First-principles data

indium-doped wurtzite AlN (16.7% of cation sites), (0001) film, 0% epitaxial strain, one Al₄₀In₈N₄₈ SQS supercell / DFT-LDA (remark: the same calculation in r2SCAN+rVV10 missed its lab check) / optical permittivity perpendicular to c 4.87 / optical permittivity along c 5.10
wurtzite AlN alloyed with La at 8.33% of cation sites, with La filling contiguous (0001) planes in turn, Al₄₄La₄N₄₈ supercell, zero stress / r2SCAN+rVV10 (remark: this method missed its lab check) / optical permittivity perpendicular to c 4.79 / optical permittivity along c 4.79
wurtzite GaN co-doped with Ca (16.7% of cation sites) and Hf (16.7% of cation sites), (0001) film, -2% epitaxial strain, one Ga₃₂Ca₈Hf₈N₄₈ SQS supercell / r2SCAN meta-GGA (remark: the same calculation in r2SCAN+rVV10 missed its lab check) / optical permittivity perpendicular to c 5.71 / optical permittivity along c 5.89
Al₀.₇₅Sc₀.₂₅N (wurtzite), Hf content 6.25% of cation sites, compensating cation vacancies 2.08% of cation sites, (0001) film, +1% epitaxial strain, one Al₃₂Sc₁₂Hf₃N₄₈ SQS supercell / DFT (PBEsol) (remark: the same calculation in r2SCAN+rVV10 missed its lab check) / optical permittivity perpendicular to c 5.45 / optical permittivity along c 5.87
wurtzite GaN with In on 33.3% of the cation sites, stress-free, one quasi-random Ga32In16N48 cell / r2SCAN meta-GGA (remark: the same calculation in r2SCAN+rVV10 missed its lab check) / optical permittivity perpendicular to c 6.14 / optical permittivity along c 6.33
wurtzite AlN co-doped with Ca (8.33% of cation sites) and Si (8.33% of cation sites), (0001) film, +1% epitaxial strain, one Al₄₀Ca₄Si₄N₄₈ SQS supercell / r2SCAN+rVV10 (remark: this method missed its lab check) / optical permittivity perpendicular to c 4.38 / optical permittivity along c 4.53
indium-doped wurtzite Al₀.₇₅Sc₀.₂₅N (12.5% of cation sites), zero pressure, one Al₃₀Sc₁₂In₆N₄₈ SQS / r2SCAN+rVV10 (remark: this method missed its lab check) / optical permittivity perpendicular to c 5.05 / optical permittivity along c 5.28
ZnO (wurtzite, P6_3mc), (0001) epitaxial film, in-plane biaxial strain -2% / r2SCAN meta-GGA (remark: the same calculation in r2SCAN+rVV10 missed its lab check) / optical permittivity perpendicular to c 4.31 / optical permittivity along c 4.49